Simulation summary

PBEsol on HSE06 geometries predicts that Mg on Ga's site next to Zn on Ga's site in wurtzite GaN (P63mc) (charge 0, spin 1, about Cs symmetry, nucleus: Ga with 4 N at 1.91 to 1.96 Å, 3.88 Å from the atom with the most spin, mean of 2 alike) (remark: probably depends on the cell's size; not a gapped ground state in this method; the isotropic part lacks core polarization) has an isotropic hyperfine parameter a(⁶⁹Ga) of -12.8 MHz and a dipolar hyperfine coupling T(⁶⁹Ga) (A∥ = A_iso + 2T) of 0.95 MHz.